Simulation summary

crystal  symmetry  system  theory  remark  result
orthorhombic MgPb₂Se₃  Immm  +3% equibiaxial strain in (001)  MACE-MPA-0 (machine-learned potential)  -  E(ε) − E(0) 11.34 meV/atom; mean biaxial stress (tension positive) 2.163 GPa
La4PSe3  I4/mmm  +1.5% biaxial strain in the (001) plane  PET-MAD-S 1.6 (machine-learned potential)  -  E(ε) − E(0) 7.015 meV/atom; mean biaxial stress (tension positive) 2.556 GPa
rhombohedral BiO₆Sr₃  R3̄  ε_[0001] = +0.5%, uniaxial  DFT-r2SCAN  -  E(ε) − E(0) 0.059 meV/atom; σ_uniaxial (tensile > 0) 0.450 GPa
Cd2Hg2STe3  P3m1  +1% biaxial strain in the (0001) plane  DFT (LDA)  -  E(ε) − E(0) 1.438 meV/atom; mean biaxial stress (tension positive) 0.796 GPa
tetragonal Al₄IrRh₃  P4/mmm  +2% equibiaxial strain in (110)  CHGNet 0.3.0 (machine-learned potential)  -  E(ε) − E(0) 6.589 meV/atom; mean biaxial stress (tension positive) 3.773 GPa
hexagonal O₂Si  P6₃22  ε_[112̄0] = -2.4%, uniaxial  non-SCC DFTB (tight binding)  doubtful: the cells may differ in a second way, such as a distortion that only some of them made, so their differences needn't come from the stated change  E(ε) − E(0) 1.715 meV/atom; σ_uniaxial (tensile > 0) -1.597 GPa
cubic Co₈Mn₄Ta₃V  Pm3̄m  +1.5% equibiaxial strain in (111)  CHGNet 0.3.0 (machine-learned potential)  -  E(ε) − E(0) 3.307 meV/atom; mean biaxial stress (tension positive) 2.727 GPa
triclinic CaGeO₇SiZr  P1  -2.4% equibiaxial strain in (001)  DFT-PBEsol  -  E(ε) − E(0) 10.45 meV/atom; mean biaxial stress (tension positive) -5.195 GPa
rhombohedral N₂TiV  R3̄m  ε_[112̄0] = +1.2%, uniaxial  PET-OMAD-S (machine-learned potential)  -  E(ε) − E(0) 1.320 meV/atom; σ_uniaxial (tensile > 0) 3.928 GPa
monoclinic Ge₃Se₃SnTe  Pm  -1.2% equibiaxial strain in (001)  rev-vdW-DF2  -  E(ε) − E(0) 1.883 meV/atom; mean biaxial stress (tension positive) -0.913 GPa
monoclinic Cd₃S₂Te  Cm  +4.5% equibiaxial strain in (001)  DFT-r2SCAN  doubtful: two programs disagree under PBEsol  E(ε) − E(0) 28.76 meV/atom
orthorhombic MoSnV₂  Ama2  -1.5% equibiaxial strain in (010)  DFT-r2SCAN  -  E(ε) − E(0) 7.089 meV/atom; mean biaxial stress (tension positive) -4.827 GPa
triclinic C₈H₁₀N₂O₆  P1  [100] axis strained by +2.4%, remaining dimensions unchanged  PET-MAD-S 1.6+D3(BJ) (machine-learned potential)  -  E(ε) − E(0) 0.669 meV/atom; σ_uniaxial (tensile > 0) 0.920 GPa
RbLiSe  P4/nmm  +2.4% uniaxial strain along [100]  DFT-PBEsol  -  E(ε) − E(0) 1.696 meV/atom; σ_uniaxial (tensile > 0) 0.905 GPa
tetragonal AlCo₅Ga₄  P4/mmm  ε_[110] = +1.5%, uniaxial  r2SCAN+rVV10  -  E(ε) − E(0) 2.356 meV/atom; σ_uniaxial (tensile > 0) 4.198 GPa
cubic TaZn₇  Fm3̄m  ε_[111] = -1.5%, uniaxial  PET-OMAD-S (machine-learned potential)  -  E(ε) − E(0) 1.553 meV/atom; σ_uniaxial (tensile > 0) -2.285 GPa